{"compound": "orthorhombic S1 Sb1 Sc2(001)", "space_group": "Pnma, no. 62", "system": "thickness t = 6.5 Å", "method": "SCAN+rVV10", "calculated energy gap [eV]": 0.00}